First-principles data

Crystal & Space group & Functional & Piezoelectric voltage coefficient g$_{33}$ along the direction of its maximum [mV m/N] & Highest piezoelectric coupling k² for thickness-longitudinal vibration [%] & Highest piezoelectric coupling k² for thickness-shear vibration [%] & (e$_{31}$,f²/ε)_max [GPa] \\
\hline
iron titanium oxide Fe$_7$Ti$_5$O$_{18}$ & P1 & r²SCAN+U+rVV10, with HSE06's ε∞ & 25.4 & 1.0 & 1.1 & 1.1 \\
CdNiP$_2$O$_7$ & C2 & r²SCAN+U, with HSE06's ε∞ & 82.7 & 1.4 & 13.6 & 16.2 \\
lithium manganese tin selenide Li$_2$MnSnSe$_4$ & Pc & r²SCAN, with PBEsol+U's ε∞ & 75.5 & 0.9 & 1.7 & 0.5 \\